At the r²SCAN+rVV10 level, cubic Ba2Sn [Fm-3m] shows an atomic volume of 49 A^3/atom. At the r²SCAN+U+rVV10 level, trigonal VReBr6 [P31m] shows an atomic volume of 28 A^3/atom.